Simulation summary

Si₇C [P1̄], substitutional boron on the carbon site, 1-in-4 replacement by r²SCAN => lattice parameter along the a axis 3.629 Å, lattice parameter b 6.391 Å, c-axis lattice parameter 12.24 Å, avg. dopant–NN distance (4 neighbors) 2.082 Å, per-atom volume change ΔV/V0 0.650 %
kesterite-type CZGSe, substitutional aluminum on the zinc site, 1-in-4 replacement by GGA-PBEsol => lattice parameter along the a axis 5.601 Å, c-axis lattice parameter 11.08 Å, avg. dopant–NN distance (4 neighbors) 2.429 Å, per-atom volume change ΔV/V0 1.006 %
YRu₂P₂ [I4/mmm] by GGA-PBEsol => lattice parameter along the a axis 4.008 Å, c-axis lattice parameter 9.494 Å, volumetric mass density 7.687 g/cc, ⟨dNN⟩ 2.478 Å, shortest nearest-neighbor distance 2.330 Å
CaCoAuAl₉ [P6̄m2], substitutional silicon on the aluminum site (10-fold site), 1-in-18 replacement by GGA-PBEsol => lattice parameter along the a axis 8.035 Å, c-axis lattice parameter 3.850 Å, avg. dopant–NN distance (10 neighbors) 2.741 Å, per-atom volume change ΔV/V0 -0.747 %
TiGeSb, (100)-oriented slab, ~7 Å thick by GGA-PBEsol => lattice parameter along the a axis 3.673 Å, lattice parameter b 8.139 Å, ⟨dNN⟩ 2.677 Å, geometric thickness (center to center of the outermost atoms) 5.594 Å
theta-aluminium oxide, substitutional silicon on the aluminum site (4-fold site), 8.33% Si doping by GGA-PBEsol => lattice parameter along the a axis 11.83 Å, lattice parameter b 2.915 Å, c-axis lattice parameter 5.708 Å, avg. dopant–NN distance (4 neighbors) 1.713 Å, per-atom volume change ΔV/V0 1.028 %
rocksalt tin(II) selenide [Fm3̄m] by GGA-PBE => lattice parameter along the a axis 6.066 Å [measured: a = 6.02 Å (halite, 298 K)]
HfSn₃O₈ [C2/m], substitutional sulfur on the oxygen site (site 3 of 3), 1-in-16 replacement by DFT-LDA => lattice parameter along the a axis 9.644 Å, lattice parameter b 6.464 Å, c-axis lattice parameter 4.791 Å, avg. dopant–NN distance (3 neighbors) 2.348 Å, per-atom volume change ΔV/V0 3.742 %
1T-platinum ditelluride, substitutional phosphorus on the tellurium site, 1-in-18 replacement by GGA-PBEsol => lattice parameter along the a axis 4.018 Å, c-axis lattice parameter 5.122 Å, avg. dopant–NN distance (3 neighbors) 2.452 Å, per-atom volume change ΔV/V0 -1.724 %
HfZrSi2 [P21/c] by GGA-PBEsol => lattice parameter along the a axis 6.452 Å, lattice parameter b 6.882 Å, c-axis lattice parameter 6.453 Å, volumetric mass density 7.969 g/cc, ⟨dNN⟩ 2.576 Å, angle between the a and c axes of the conventional cell 108.6 degrees
Ga2AlN3 [Cmc21], Hg substituting for Al, 1 in 4 by GGA-PBEsol => lattice parameter along the a axis 3.183 Å, lattice parameter b 16.71 Å, c-axis lattice parameter 5.202 Å, avg. dopant–NN distance (4 neighbors) 2.193 Å, per-atom volume change ΔV/V0 4.245 %
PdSeS [P2₁/c], substitutional antimony on the sulfur site, 1-in-8 replacement by r2SCAN+rVV10 => lattice parameter along the a axis 5.739 Å, lattice parameter b 5.829 Å, c-axis lattice parameter 7.190 Å, avg. dopant–NN distance (3 neighbors) 2.538 Å, per-atom volume change ΔV/V0 -2.435 %
Zn2AsBr, Se substituting for As in a sheet, 1 in 9 by GGA-PBE => lattice parameter along the a axis 4.169 Å, geometric thickness (center to center of the outermost atoms) 3.723 Å, avg. dopant–NN distance (4 neighbors) 2.490 Å, relative variation of the area per atom 0.412 %
Si₃C [R3m] by GGA-PBEsol => lattice parameter along the a axis 3.292 Å, c-axis lattice parameter 18.05 Å, volumetric mass density 2.830 g/cc, ⟨dNN⟩ 2.011 Å, shortest nearest-neighbor distance 1.905 Å
InAl₂P₃ [P3m1] by GGA-PBEsol => lattice parameter along the a axis 3.964 Å, c-axis lattice parameter 9.711 Å
WMo2 [Fmmm] by GGA-PBE => lattice parameter along the a axis 3.171 Å, lattice parameter b 4.487 Å, c-axis lattice parameter 13.44 Å, volumetric mass density 13.05 g/cc, ⟨dNN⟩ 2.742 Å, shortest nearest-neighbor distance 2.739 Å
SrSnN₂ [P4/nmm], substitutional niobium on the tin site, 1-in-8 replacement by GGA-PBE => lattice parameter along the a axis 4.041 Å, c-axis lattice parameter 8.376 Å, avg. dopant–NN distance (5 neighbors) 2.076 Å, per-atom volume change ΔV/V0 -0.153 %
ordered TiNb₀.₅Ta₀.₅Si₂ [Pmmm] by GGA-PBE => lattice parameter along the a axis 3.577 Å, lattice parameter b 4.551 Å, c-axis lattice parameter 7.538 Å
ordered Mg₀.₂Cd₀.₈Se [Cm] by GGA-PBE => lattice parameter along the a axis 7.550 Å, lattice parameter b 4.359 Å, c-axis lattice parameter 17.94 Å
CdZn₂O₃ [P6₃mc], substitutional sulfur on the oxygen site (next to 4 Zn), 1-in-18 replacement by GGA-PBEsol => lattice parameter along the a axis 3.360 Å, c-axis lattice parameter 16.65 Å, avg. dopant–NN distance (4 neighbors) 2.277 Å, per-atom volume change ΔV/V0 2.751 %
ZrSnS₂Se₂ [P3m1], substitutional gallium on the tin site, 1-in-4 replacement by r2SCAN+D3(BJ) => lattice parameter along the a axis 3.688 Å, c-axis lattice parameter 12.15 Å, avg. dopant–NN distance (6 neighbors) 2.568 Å, per-atom volume change ΔV/V0 -1.986 %
TiMoS2Se2 [P3m1], Sb substituting for Se (next to 3 Ti), 1 in 8 by r2SCAN+D3(BJ) => lattice parameter along the a axis 3.283 Å, c-axis lattice parameter 12.83 Å, avg. dopant–NN distance (3 neighbors) 2.950 Å, per-atom volume change ΔV/V0 0.909 %
aurous sulfide [Pn3̄m] by GGA-PBE => lattice parameter along the a axis 5.365 Å
Ta₃Ti₂C₅ [C2/m] by GGA-PBEsol => lattice parameter along the a axis 10.29 Å, lattice parameter b 3.108 Å, c-axis lattice parameter 7.606 Å, angle between the a and c axes of the conventional cell 119.5 degrees